Computed values

Crystal  Symmetry  Theory  Result
SnPbO₂  Cm  rev-vdW-DF2  calculated minimum vertical band gap 1.547 eV
double perovskite Cs₂AgInF₆  -  PBE0  calculated band gap 4.8 eV
WTi₂VSe₈  Cmm2  DFT (r2SCAN)  density 5.973 g/cm^3; avg. NN distance r_NN 2.489 Å; lattice parameter a 8.613 Å; b lattice parameter 8.713 Å; lattice constant c 7.129 Å; average nearest-neighbor distance at the 3-coordinate Se site 2.526 Å
PbTi₂SiO₆  P4/mmm  DFT (r2SCAN)  volume 12 A^3/atom